H interstitial near where pseudomorphic In0.5Ga0.5P meets the (001) face of GaAs, 0.4 Å from interface 1 on the GaAs side, binds 1 P when charged +1 and 1 Ga when charged -1 / TASK (remark: one site in one model; its depth differs with its charge; the same calculation in HSE06 missed its lab check) / thermodynamic charge-state transition energy (+1/-1) from the valence band top of GaAs 0.78 eV
an As vacancy with added 2 F near the interface of Al2O3 on As-terminated GaAs(001), 0.7 Å into the GaAs from interface 1, the upper As-terminated (001) face of GaAs against Al2O3 / HISS (remark: one site in one model; a metastable level in HSE06; includes a wider rearrangement of the stack; the defect moves or rebonds away from this site; the same calculation in HSE06 missed its lab check) / thermodynamic charge-state transition energy (+1/0) from the valence band top of GaAs 1.32 eV